Simulation summary

With DFT-HSE06, we obtain for LiCuAl2Se4 [I-42m, no. 121] a volume of 22.2 Å³/atom.
With DFT-PBEsol, we obtain for the (100) surface of InAlS2 [I4/mcm] (3.9 Å film) an ionization energy of 5.54 eV.